| crystal | space group | system | theory | remark | result |
|---|---|---|---|---|---|
| CrNbO3 | R-3c | - | HSE06 | - | net moment 1.00 μB per atom |
| AlTi2C | Cmmm | - | WC | - | density of states within about 0.2 eV of the Fermi level 0.764 states/eV per atom; mean Fermi velocity 2.709 10⁵ m/s |
| Sc2NiB4 | Ibam | - | BEEF-vdW | doubtful: it includes the strain energy of another functional's geometry | energy of formation -0.01 eV per atom |
| K4Ag3AuZr2S8 | C2 | - | r2SCAN | doubtful | hole mass (harmonic mean over directions) 0.793 m_e |
| Li2MgCdSb2 | P-4m2 | on the lattice of Li2MgCdBi2 | r2SCAN | - | elastic constant C13 15.60 GPa; elastic constant C33 57.96 GPa; elastic constant C44 27.24 GPa; Poisson's ratio (Hill average) 0.175; longitudinal speed of sound in a polycrystal 3.902 km/s; transverse speed of sound in a polycrystal 2.448 km/s |
| Ca2MnSbO6 | C2/m | - | PET-OMat-S+D3(BJ) (machine-learned potential) | not the ground state | bulk modulus 137 GPa |
| Hf2W2N3 | Imm2 | (010) plane strained biaxially by -1% | MACE-MPA-0 (machine-learned potential) | - | energy relative to the unstrained cell 3.894 meV/atom; mean in-plane stress, positive in tension -5.272 GPa |
| SrSnTeO6 | P312 | - | PBEsol | - | calculated band gap 2.69 eV |
| Ga3B5N6As2 | Pmm2 | - | r2SCAN+D3(BJ) | - | energy of formation -0.06 eV per atom |
| CsK2Au3Sb2 | R-3m | - | r2SCAN+D3(BJ) | - | hole mass (harmonic mean over directions) 0.365 m_e; median energy of the optical transitions 2.956 eV |
| CoAg4Al3 | R3m | spins ferromagnetic | N12 | - | density of states within about 0.4 eV of the Fermi level 0.434 states/eV per atom; spin polarisation near the Fermi level -12.55 %; largest spin moment on one atom 0.506 μB |
| Nb3Ru5Ni4 | Pmmm | - | MACE-MPA-0 (machine-learned potential) | - | bulk modulus 248 GPa |